PdCd2 (space group I4/mcm), on the lattice of PdIn2 / GGA-PBEsol / resistivity times mean free path, ρλ (along c): 22.53 10⁻¹⁶ Ω m²
Ta3W2N5 (space group P-6m2) / OFR2 (remark: doubtful: it includes the strain energy of another functional's geometry) / formation energy: -0.93 eV per atom